formula  space group  case  functional  energy relative to the C2/m ordering with 67% unlike pairs [meV/atom]
Na$_2$AgAl$_3$O$_6$  C2/m  C2/m order with 56% unlike pairs  r²SCAN+D3(BJ)  -3.910